First-principles data

Crystal  Symmetry  Case  Theory  Remark  Result
Si(111)–SiO2 interface  -  Si atom (bonded to 3 O at 1.62 to 1.64 Å and 1 Si at 2.38 Å; 1.4 Å from the defect's centre; 3.7 Å into the amorphous SiO2 from the interface) at an O vacancy (charge 0; 5.1 Å into the amorphous SiO2 from the interface) in a stack  r²SCAN ΔSCF on HSE06 geometries  atoms' shifts narrowly missed their lab check; one small model of the interface; the frozen core made Si's shifts 12% too large in test molecules; includes this model's interface dipole  Si 2p core-level shift relative to the mean binding energy inside defect-free Si 3.14 eV
C  Fd-3m  recoiling C atom, bonded to 4 C, 184-atom cell at 0 K, kicked along [0.69 1 -0.38], 54° from pointing at a bonded neighbour, on a line that passes 0.8 Å from the C atom 4.3 Å ahead, one trajectory after a recoil of 46.9 eV  r²SCAN molecular dynamics  -  excess potential energy over the defect-free crystal at t = 24.5 fs 37.88 eV; excess potential energy over the defect-free crystal at t = 37.18 fs 35.88 eV; excess potential energy over the defect-free crystal at t = 54.44 fs 32.34 eV; excess potential energy over the defect-free crystal at t = 81.93 fs 31.47 eV; excess potential energy over the defect-free crystal at t = 122.04 fs 30.02 eV; excess potential energy over the defect-free crystal at t = 181.55 fs 26.09 eV
methylated amorphous SiO2 (a model of SiOCH), with 2.8 Si-CH3 and 1.4 OH per nm²  -  reaction O-H* + AsH3 → O-AsH2* + H2, 1.45 nm² cell  r²SCAN+rVV10  not checked against measurements; one patch of a glass that a learned potential made; the slab may have a lower form  reaction energy from the separated reactants to the adsorbed products 0.27 eV; overall energy change of reaction from isolated reactants to isolated products 0.31 eV; desorption energy E_des of the gas-phase product 0.05 eV
polar orthorhombic (Pca21) HfO2 with Zr on 75% of the cation sites, with the dopants filling adjacent cation planes in turn, normal to the polar phase's a axis  -  stress-free, Zr24Hf8O64 cell, uniform polarization reversal through the tetragonal structure  HSE06 on r²SCAN+rVV10 geometries  -  theoretical band gap (at the transition state) 5.9 eV
Si(111), with one H on each top Si atom  -  etch step (*Si)3SiH + HF(g) + H2O(g) → (*Si)3SiF + H2(g) + H2O(g) (HF replacing H, with H2O as the proton's relay), 1.15 nm² cell  r²SCAN+rVV10  -  product-state length of the new Si-F bond 1.62 angstrom
polar orthorhombic Pca2_1 phase of HfO2 with 12.5% of its cations replaced by La clustered on neighbouring sites and 3.12% of its O sites vacant for charge compensation  -  unstressed Hf28La4O62 supercell, single-domain, long axis labelled 1, positive 3 along the polarization relative to the fluorite parent phase  r²SCAN+rVV10  the polar phase is strongly distorted  C33 (clamped-ion) 436 GPa
an O vacancy near the interface of Al2O3 on Ge(001)  -  3.4 Å into the amorphous Al2O3 from interface 2, the lower (001) face of Ge against Al2O3, at a site bonded to 3 Al, Fermi level at the VBM of Ge, against O2 molecules  HISS  one site in one model; a nearby site is lower; a lower state of another sort isn't counted; includes a wider rearrangement of the stack; not checked against measurements  defect formation energy in charge state 0 6.80 eV
reaction TiI* → Ti* + I* on Si/Ti-terminated C54-TiSi2(131) (axes a < b < c)  -  -  harmonic transition-state theory on RPBE//rev-vdW-DF2  -  log₁₀ of the forward rate constant kf (s⁻¹) at 200 °C 4.8; log₁₀ of the forward rate constant kf (s⁻¹) at 300 °C 6.1; log₁₀ of the forward rate constant kf (s⁻¹) at 400 °C 7.0; log10 of the reverse rate constant in s⁻¹ at 300 °C, per site at unit coverages 12.3